[rev-vdW-DF2] atomic I adsorbed on Co/Si-terminated CoSi(100) precovered with 2.6 acac per nm², 1.56 nm² cell, acac: acetylacetonate (remark: this method missed its lab check on clean surfaces; the layer rearranges into a higher form than its reference, and a lower one may exist): adsorption energy (negative if bound) = -2.24 eV
[HSE06 on r2SCAN+rVV10 geometries] Li-doped Zn0.67Mg0.33O in the planar-constrained layered hexagonal phase (4.17% cation substitution, compensating vacancies at 2.08% of O sites), relaxed lattice parameters and positions (zero stress), one Zn30Mg16Li2O47 SQS, no configurational averaging (remark: not checked against measurements): energy relative to the wurtzite phase = 50.5 meV per formula unit
[HSE06 ΔSCF on r2SCAN+rVV10 geometries] amorphous InGaZnO4 with 6.9 OH groups/nm², C atom (in a molecule with no bond to the surface; bonded to 3 H and Si; one of 6 alike) of intact adsorbed SiMe3(NHSiMe3), adsorbate coverage of 0.86 per nm² (remark: not checked against measurements; one small patch, and a learned potential made the glass; the surface is metastable, as it has a lower form): core-level C 1s binding-energy shift (relative to C bonded to 3 H and Si in gaseous SiMe3(NHSiMe3)) = -0.27 eV
[ωB97M-V//r2SCAN+rVV10] unpassivated InAs(110) surface, etch step *AsH2 + *AsH → *As + AsH3(g) (AsH3 forming from AsH2 and a neighbouring AsH; once the site has reacted with 3 HBr), periodic surface cell, 1.57 nm² in area (remark: not checked against measurements; the initial surface may have a lower form): reaction energy (to the separated products) = 0.81 eV, reaction energy (to the adsorbed products, before desorption) = 0.90 eV
[r2SCAN-D4/SMD//B3LYP-D4] Hf-O bond of Hf(OH)3-OY(OH)2(H2O) (model cluster of doped or mixed HfO2) cleaved in water by HCl, 3 additional explicit water molecules, 1 M preassociated etchant, incoming ligand binds to the metal first (remark: this method missed its lab check; includes the metal's uptake of water; the metal may hold too few waters; forms with a further bridge, which can be much lower, were left out): Gibbs energy of the second transition state relative to the separated reactants (Hf-O breaks, 25 °C) = -88.7 kJ/mol, Gibbs energy of the product complex relative to the separated reactants (25 °C) = -118.6 kJ/mol
[r2SCAN+rVV10] H-terminated Ge(110) with one H per top-layer Ge atom, etch step (*Ge)(*GeH)GeBr2 + Br(g) → (*GeH)GeBr3 + *Ge• (Br• breaking the Ge-Ge back bond; once the site has reacted with 1 HBr), periodic surface cell, 1.36 nm² in area (remark: this method missed its lab check on barriers; no saddle was found; semilocal DFT tends to lower or remove radicals' barriers): activation barrier (from the start of the path) = 0.00 eV
[r2SCAN+rVV10] amorphous ZnSnO3 network, reaction Zn-O + H2O → Zn-OH + H-O of one molecule with one Zn-O bond, single Zn–O bond (2 Å) selected for a low-lying transition state, with the Zn under attack coordinated by 4 O and the leaving O coordinated by 2 Zn + 1 Sn, angles to the bond 97° and 125°, product state (remark: a learned potential made the glass; other bonds change too): distance from the attacked Zn to the leaving O = 2.92 Å, distance from the attacked Zn to the molecule's O = 1.92 Å, distance from the molecule's O to the transferred H = 1.39 Å, distance from the leaving O to the transferred H = 1.06 Å
[r2SCAN+rVV10] β-Si3N4(0001) functionalized with 6.0 NH2 and 6.0 NH per square nanometer, reaction N-H* + N-Al(NH2)2* → (N)2Al(NH2)* + NH3 (condensation; following N-H* + AlMe3 → N-AlMe2* + CH4 and then N-AlMe2* + NH3 → N-AlMe(NH2)* + CH4 and then N-AlMe(NH2)* + NH3 → N-Al(NH2)2* + CH4; the grafted Al is bonded to one N and two NH2 of the surface), simulation box cross-sectional area: 1.50 nm2 (remark: not checked against measurements): reaction energy (to the separated products) = 1.32 eV, reaction energy (to the separated products, at the best site found) = 0.38 eV, reaction energy (to the adsorbed products, before desorption) = 0.52 eV, desorption energy of the gaseous product = 0.80 eV